Simulation summary

formula & symmetry & case & method & remark & highest Γ-point phonon frequency [cm-1] \\
\hline
rhombohedral Li$_{2}$MgZnN$_{2}$ & R3m & - & GGA-PBEsol & without LO-TO splitting & 552 \\
La2Al2Se & R-3m & - & PET-MAD-S 1.6 (machine-learned potential) & without LO-TO splitting & 366 \\
cubic magnesium germanide & - & - & GGA-PBEsol & without LO-TO splitting & 254 \\
cubic CsYbCl$_{3}$ & - & uniaxially strained by +0.8% along [110] & GGA-PBEsol & without LO-TO splitting & 242 \\
orthorhombic Cs$_{2}$Li$_{4}$PSb & Pmm2 & - & r²SCAN & without LO-TO splitting & 455 \\
monoclinic La$_{2}$AgIn$_{3}$ & Cm & - & SevenNet-l3i5 (machine-learned potential) & without LO-TO splitting & 121 \\
rhombohedral Cd$_{2}$Sn$_{2}$S$_{3}$Se & R3m & - & r²SCAN & without LO-TO splitting & 244 \\
triclinic BaAu$_{2}$HfSe$_{3}$S & P1 & - & GGA-PBEsol & without LO-TO splitting & 337 \\
monoclinic Cs$_{2}$SrCd$_{2}$S$_{4}$ & C2/m & keeping the Cs$_{2}$SrZn$_{2}$S$_{4}$ lattice & r²SCAN & without LO-TO splitting & 314 \\
Al3GaInN5 & Imm2 & - & GGA-PBEsol & without LO-TO splitting & 733 \\
monoclinic SnHf$_{2}$SiO$_{8}$ & C2/m & - & PET-OMat-S (machine-learned potential) & without LO-TO splitting & 782 \\
rhombohedral Al$_{4}$P$_{2}$AsSb & R3m & at 2 GPa & r²SCAN & without LO-TO splitting & 450 \\